Ag2AlTe3 (Cc) by DFT (PBEsol) -> cell parameter a 7.621 Å, unit-cell edge length b 13.27 Å, c lattice constant 7.503 Å
Sr5Ca(101) (P4/mmm), film thickness 13.2 Å by vdW-DF2 -> work function φ 2.82 eV
Mo2GaC MAX phase (P6_3/mmc), Hf substituting for Mo (Hf_Mo), on 1 of 16 sublattice sites by r2SCAN+SOC (remark: doubtful: it includes the strain energy of another functional's geometry) -> substitutional energy -1.53 eV
TiCuGeSi(100) (P4/nmm), film thickness 9.0 Å by r2SCAN meta-GGA -> surface formation energy 1.96 J m-2
LiTaIrAl (F-43m) by EV93 -> relative permittivity ε_r (electronic contribution, averaged over directions) 19.59, n_∞ (orientational average) 4.426, Δn (n_e − n_o) 0.000
MgSbSe2I(100) (C2/m), film thickness 13.2 Å by DFT (PBEsol) -> IP 5.40 eV
Sn5Te6 (C2/m), In substituting for Sn (site 1 of 3), 1 in 15 by rVV10 -> substitutional energy -0.09 eV
Cr3Si-type Nb3Al, Co substituting for Nb (Co_Nb), on 1 of 24 sublattice sites by HISS -> DOS within ~0.4 eV of E_F 0.756 states/eV per atom
AuBiOSe (P21) by HSE06 hybrid DFT -> calculated maximum gap around the Fermi energy 1.547 eV, calculated gap between the highest occupied and lowest unoccupied levels 1.547 eV
Mg8Pt2Bi3 (Cmmm) by BLYP -> DOS within ~0.4 eV of E_F 0.329 states/eV per atom
Cs2PuO2Cl4 (C2/m), (001) surface, 17.7 Å film by HSEsol -> IP 7.66 eV
Be2Ge2PSbAs2 (C2) by GAM (remark: doubtful) -> CBM effective mass 0.35 m_0
MgScHf(100) (P4/nmm), film thickness 6.3 Å by BEEF-vdW (remark: doubtful: it includes the strain energy of another functional's geometry) -> surface formation energy 1.41 J m-2
ZrPtNi4 (F-43m) by HSE06 hybrid DFT -> Voigt-Reuss-Hill Poisson ratio ν_VRH 0.304, polycrystalline P-wave velocity 5.499 km/s, polycrystalline transverse sound velocity 2.918 km/s, Debye temperature derived from elastic moduli 416.9 K
Y5ZrSb6 (C2/m), neutral Sb monovacancy (V_Sb) (site 2 of 2), 36-atom supercell, elemental reference states by PET-OMAD-S (machine-learned potential) -> defect formation enthalpy ΔH_f 3.30 eV
chalcopyrite MgGeAs2, Ti substituting for Mg (Ti_Mg), on 1 of 8 sublattice sites by r2SCAN meta-GGA -> net μ_spin per cell 2 μB, largest atomic spin magnetic moment 1.336 μB
Mg5Sb (Cmmm) by r2SCAN meta-GGA -> volume per atom 22.6 Å3/atom
Sr2IrGaO6 (C2/m), neutral native O interstitial (O_i), 30-atom supercell by HSE12 -> net μ_spin per cell 4 μB, largest atomic spin magnetic moment 1.038 μB
BaSr2Mg (C2/m), neutral interstitial C (C_i), 32-atom supercell by OFR2 -> DOS within ~0.4 eV of E_F 1.167 states/eV per atom
ZnIr2Se4 (I4_1/amd), S substituting for Se (S_Se), on 1 of 16 sublattice sites by HSE06 hybrid DFT (remark: doubtful: it includes the strain energy of another functional's geometry) -> substitutional energy -0.07 eV
CoSbS (P2_1/c) by PBEsol+DMFT -> max. long-lived d moment (PM state) 0.065 μB, max. d-shell μ_inst 1.337 μB, quasiparticle mass enhancement 1.218
Sr2In3 (Fdd2), (100) surface, 11.3 Å film by HSE06 hybrid DFT (remark: doubtful: it includes the strain energy of another functional's geometry) -> surface formation energy 0.66 J m-2
In3Al2P3Sb2 (Cm) by DSH -> calculated maximum gap around the Fermi energy 1.275 eV, calculated gap between the highest occupied and lowest unoccupied levels 1.275 eV
SrMgAg (Fmmm) by vdW-DF3-opt2 -> DOS within ~0.4 eV of E_F 0.607 states/eV per atom